DFT results

Ga6HfSc (P4/mmm, No. 123) | vdW-DF2 | enthalpy of formation -0.20 eV/atom
AuSr2Zn (R3m, No. 160) | DFT-r2SCAN | density of states within about 0.2 eV of the Fermi energy 0.700 states/eV per atom | mean Fermi velocity ⟨vF⟩ 5.221 10⁵ m/s
CdSe2Zn (P-4m2, No. 115), -2% (001) biaxial strain | DFT-r2SCAN | volume per atom 25.3 Å3/atom
BiSbSc2 (P6_3/mmc, No. 194), under 4 GPa | PET-OMat-S (machine-learned potential) | volume per atom 25.2 Å3/atom
CdHfN2 (R-3m, No. 166), +0.8% (0001) biaxial strain | r²SCAN+SOC | strain energy per atom 2.264 meV atom⁻¹ | average in-plane stress (σxx + σyy)/2 (tensile > 0) 3.542 GPa
Ag3In2I5 (C2/m) | PET-MAD-S 1.6 (machine-learned potential) | modulus of rigidity (Hill average) 6.06 GPa | Young's modulus (Voigt–Reuss–Hill average) 16.59 GPa | Poisson's ratio (Hill) 0.369 | polycrystalline P-wave velocity 2.224 km/s | aggregate shear-wave velocity VS 1.012 km/s | elastic Debye temperature θD 105.5 K
BaSr2SnN (P4/mmm) | MACE-MPA-0 (machine-learned potential) | B0 32 GPa
N6TiWZr4 (P4mm, No. 99) | OFR2 | density of states within about 0.4 eV of the Fermi energy 0.442 states/eV per atom
YNi4Ge (Cmmm) | optB88-vdW (remark: doubtful: it includes the strain energy of another functional's geometry) | enthalpy of formation -0.51 eV/atom
Co2PdPt (P4/mmm, No. 123) | SevenNet-0 (machine-learned potential) (remark: without LO-TO splitting) | top zone-centre optical mode 179 1/cm
K4P2PdS8 (P-1, No. 2) | DFT-HSE06 | enthalpy of formation -0.96 eV/atom
chalcopyrite zinc silicon phosphide, +1% (001) biaxial strain | DD-RSH-CAM | computed band-gap energy 1.85 eV; vs measured: unstrained ZnSiP2 (I-42d): band gap 2.2 eV (approximate value)